Computed values

crystal & symmetry & case & method & remark & result \\
\hline
glassy TiO$_{2}$ & - & reaction Ti-O + H2 → Ti-H + H-O of one molecule with one Ti-O bond, for one 1.83 Å Ti–O bond chosen for its low-energy transition state, attacked Ti coordinated by 6 O, leaving O by 2 Ti, Ti–O–Ti angle 146° & r2SCAN+rVV10 & this method missed its lab check on reaction energies; a learned potential made the glass; other bonds change too; the search is unsure in glasses with a metal; reducing the cations instead may be far more favourable; the attacked bond doesn't fully break & free energy of reaction (each gas at 1 bar, 25 °C) 1.34 eV; free energy of reaction (each gas at 1 bar, 400 °C) 1.87 eV; free energy of reaction (each gas at 1 bar, 900 °C) 2.59 eV \\
a-Si$_{3}$N$_{4}$ surface bearing 4.3 NH$_{2}$ groups and 4.3 NH groups per nm² & - & reaction [C6H4S]H* + RuO4 → [C6H4S]ORuO2(OH)* at a full inhibitor layer of benzenethiol (bound by PhSH + NH2* → C6H5S* + NH3; 3.4 per nm²), lateral cell area 1.16 nm², under 10 Pa of gas & transition-state theory on optB88-vdW//r2SCAN+rVV10 & not checked against measurements; its edge-sharing tetrahedra may be unusually reactive; one patch of a glass that a learned potential made; the slab has a lower form; with estimated vibrations & log10 of the net rate per site in s⁻¹, ignoring competing reactions (150 °C) -3.3; log10 of the net rate per site in s⁻¹, ignoring competing reactions (250 °C) -2.6; log10 of the net rate per site in s⁻¹, ignoring competing reactions (350 °C) -2.2 \\
gaseous TaF⁺ & - & quartet, cation of: tantalum monofluoride & PBE0-D3(BJ)//ωB97X-D3(BJ) & the doublet is spin-contaminated, so the true gap may differ much & electronic energy of the doublet relative to the quartet 0.48 eV \\
bare W(110) & - & reaction Ta(NMe2)5 → Ta(NMe2)4* + NMe2* (Ta(NMe2)5 = pentakis(dimethylamido)tantalum) at a full inhibitor layer of acetylacetone (enol) (bound by Hacac → C5H7O2* + ½ H2; 2.7 per nm²), less one molecule per cell,, 1.48 nm² cell & rev-vdW-DF2//r2SCAN+rVV10 & not checked against measurements & transition-state energy (relative to the separated reactants) 0.51 eV; activation barrier (from the adsorbed state) 1.41 eV; shift of the transition-state energy by the inhibitor (inhibited less uninhibited surface, each at its best site) 2.55 eV \\
gas-phase dissociative ionization e⁻ + BH3(SMe2) → BH3⁺ + Me2S + 2 e⁻ & - & - & r2SCAN-D4//ωB97X-D3(BJ) & not checked against measurements & thermochemical threshold energy at 0 K 12.93 eV \\
stack of α-In2Se3 (fourfold side down), α-In2Se3 (fourfold side down) and α-In2Se3 (fourfold side up) (bottom to top) in AbBcA BaAcB AcBbA stacking & - & stacking listed bottom to top, anions in uppercase & rev-vdW-DF2 & not checked against measurements; rough, as the gap is nearly or fully closed & valence band maximum relative to the vacuum above -5.180 eV; conduction band minimum relative to the vacuum above -5.285 eV \\
clean silicon (001) 2×1 surface with SB steps of the rebonded type & - & reaction Si3H8(g) → SiH(SiH3)2* + H* (dissociative adsorption) at two neighbouring rebonded atoms at a step's foot (bare Si and bare Si), in-plane supercell area 4.73 nm² & r2SCAN+rVV10 & a structure isn't fully relaxed; other bonds change too; the steps were kept buckled, though a level form with spins is lower in some methods & length of the new Si-Si bond in the product 2.34 Å; length of the new H-Si bond in the product 1.49 Å \\
organosilicate glass (SiCOH) with one methyl group to three Si (modelled as Si30C10O55H30) & - & one H2 molecule & rev-vdW-DF2 on r2SCAN+rVV10 geometries & not checked against measurements; the glass is a bond-switching model; in some cells the gas only turns or shifts at the saddle, or the top is approximate, as no saddle converged & barrier to permeation (highest point of the easiest path through the glass, relative to the free gas, median over 5 cells) 0.17 eV; barrier to diffusion (highest point of the easiest path through the glass, relative to the lowest site, median over 5 cells) 0.30 eV \\
the Σ3 (11-1)/(-1-15)[1-10] asymmetric tilt grain boundary in bcc Nb & - & - & r2SCAN & - & radius of the largest interstitial hole, to the nearest nucleus 1.99 Å \\
clean Ge(111)-2x2, adatom model & - & reaction B2H6(g) → BH3* + BH3(g) (dissociative adsorption; one BH3 stays on the Ge rest atom) at an adatom and the nearest rest atom (bare Ge and bare Ge), in-plane supercell area 1.66 nm² & r2SCAN+rVV10 & the saddle covers only part of the step & zero-point correction to the activation barrier (from the adsorbed state) -0.07 eV; zero-point correction to the transition-state energy (relative to the separated reactants) -0.04 eV \\
cubic BAs & F-43m & interstitial Na, charge +1, no free-carrier scattering, 1e20 defects/cm³ & r2SCAN + T-matrix and Boltzmann transport & this method missed its lab check on dopants that give free carriers & reduction of the lattice thermal conductivity at 300 K 88 %; added thermal resistivity at 300 K 5.0 m K/kW \\
Cu_5 on β-Mo$_{2}$N-structured tetragonal W$_{2}$N(001), bare surface & - & lowest-energy structure found, unreacted with the surface & PBEsol & the same calculation in r2SCAN+rVV10 missed its lab check; a much lower form may have been missed; the surface is metastable, as it has a lower form & binding energy per atom against isolated adatoms (positive if bound) 0.06 eV; energy to detach one atom as an isolated adatom 0.32 eV; energy per atom relative to the bulk metal 0.10 eV; binding energy per atom against free atoms (positive if bound) 3.98 eV; energy to split into adsorbed clusters of 3 and 2 atoms 1.19 eV \\
non-crystalline Al$_{2}$O$_{3}$ with an areal fluorine density of 7.2 atoms nm⁻² & - & reaction [C6H7N]* + MoO2Cl2 → [C6H7N]·MoO2Cl2 at a full inhibitor layer of aniline (bound by aniline → aniline*; 0.9 per nm²), lateral cell area 1.11 nm², under 10 Pa of gas & transition-state theory on HSE06-D3(BJ)//r2SCAN+rVV10 & not checked against measurements; one patch of a glass that a learned potential made; the slab has a lower form; with estimated vibrations & Arrhenius activation energy of the reaction from the adsorbed state (400 °C) 1.57 eV; log10 of the rate constant of the reaction from the adsorbed state in s⁻¹ (400 °C) 1.5; log10 of the reverse rate constant in s⁻¹ (400 °C) 12.7; Arrhenius activation energy of desorption of the gaseous product (400 °C) 1.07 eV; log10 of the rate constant of desorption of the gaseous product in s⁻¹ (400 °C) 10.3; log10 of the reaction probability per collision (400 °C) -10.5 \\
YNi$_{12}$B$_{6}$ & #166 & r2SCAN lattice parameters and atomic positions & LAK & - & ballistic conductance per area (across the (0001) plane) 0.589 ×10¹⁵ S/m²; ballistic conductance per area (across the (10-10) plane) 0.528 ×10¹⁵ S/m²; ballistic conductance per area (across the (11-20) plane) 0.519 ×10¹⁵ S/m²; ballistic conductance per area (across the (10-11) plane) 0.551 ×10¹⁵ S/m² \\
amorphous SiO$_{2}$ bearing 4.1 OH groups per square nanometer & - & intact adsorbed SiH2(NEt2)2, adsorbed at an areal density of 0.69/nm² & r2SCAN on r2SCAN+rVV10 geometries & one small patch, and a learned potential made the glass; the surface is metastable, as it has a lower form & shift of the vacuum level by the adsorbate (relative to the adsorbate-free surface) -0.28 eV \\
R-type 2L-BN in a sliding-induced stacking transition from Ab Bc to Ab Ca & - & stacking listed bottom to top, anions in uppercase & r2SCAN+rVV10 & not checked against measurements & energy of a shear domain wall (Frenkel-Kontorova model) 0.753 eV/nm; energy of a tensile domain wall (Frenkel-Kontorova model) 1.199 eV/nm; width of a tensile domain wall (Frenkel-Kontorova model) 10.88 nm \\
SiCl$_{3}$CH$_{3}$_ads → SiCl$_{2}$CH$_{3}$_ads + Cl_ads on silicon-terminated tetragonal WSi$_{2}$(112) & - & - & harmonic transition-state theory on r2SCAN+rVV10//rev-vdW-DF2 & the same calculation in rev-vdW-DF2 missed its lab check on barriers & log10 of the forward rate constant in s⁻¹ (200 °C) 4.1; log10 of the forward rate constant in s⁻¹ (300 °C) 5.6; log10 of the forward rate constant in s⁻¹ (400 °C) 6.6; log10 of the backward rate constant in s⁻¹ (300 °C, per site at unit coverages) -7.1; log10 of the reaction probability per collision from the gas (300 °C) -6.9 \\
4H-silicon carbide & - & hydrogen interstitial defect complexed with a chlorine substitutional on carbon ($\mathrm{H_{i}}$–$\mathrm{Cl_{C}}$), 4H polytype, charge -1, spin 1/2, on the hexagonal site of C, about C1 symmetry, nucleus: C with 4 Si at 1.88 to 1.91 Å, 4.4 Å from the atom with the most spin & HSE06 & - & principal ¹³C hyperfine value (smallest in size) 21.3 MHz; principal ¹³C hyperfine value (middle in size) 21.3 MHz; principal ¹³C hyperfine value (largest in size) 26.6 MHz; core-polarization part of the isotropic ¹³C hyperfine coupling -1.37 MHz \\
Ce-alloyed polar Pca2₁ Hf$_{0.5}$Zr$_{0.5}$O$_{2}$ with Ce on 12.5% of cation sites & - & (001) film with ε$_{xx}$ = ε$_{yy}$ = +2% in the film plane, one quasirandom Hf$_{14}$Zr$_{14}$Ce$_{4}$O$_{64}$ supercell, monodomain, index 1 for the long axis, index 3 for the polarization direction relative to fluorite & r2SCAN+rVV10 & not checked against measurements & piezoelectric constant d33,f of a clamped film (along its normal) -7.02 pm/V \\
gas-phase dissociation Cu(NHMe) → Cu + NHMe & - & - & B2GP-PLYP-D3(BJ)//ωB97X-D3(BJ) & not checked against measurements & bond dissociation energy at 0 K 2.18 eV \\
monoclinic hafnium oxide & - & hafnium self-interstitial ($\mathrm{Hf_{i}}$), charge +1, spin 1/2, about C1 symmetry, nucleus: Hf with 7 O at 2.11 to 2.26 Å and 1 Hf at 2.72 Å, 2.72 Å from the atom with the most spin & r2SCAN on HSE06 geometries & - & net spin on the atom (in its Voronoi cell) 0.247 electrons \\
gas-phase ion-pair formation e⁻ + PtMe → Pt⁻ + CH3⁺ + e⁻ & - & - & ωB97M-V//ωB97X-D3(BJ) & not checked against measurements & thermochemical threshold energy at 0 K 10.94 eV \\
disilicon dinitride oxide & #36 & aluminum substitutional on silicon ($\mathrm{Al_{Si}}$) & r2SCAN & - & unpaired electrons (charge 0) 1; unpaired electrons (charge -1) 0.0 \\
hydrogenated amorphous silicon carbonitride (SiCN:H) with 39% H (modelled as Si36N22C28H54) & - & reaction Si-N + HCl → Si-Cl + H-N of one molecule with one Si-N bond, mean over 3 typical bonds & r2SCAN+rVV10 & barely checked against measurements; the glass is a bond-switching model; probably about 0.2 eV too low, to judge by coupled cluster on molecules; many such bonds gave no path; at some sites a higher saddle may lie on the way & transition-state energy (relative to the free gas and the empty glass) 0.62 eV \\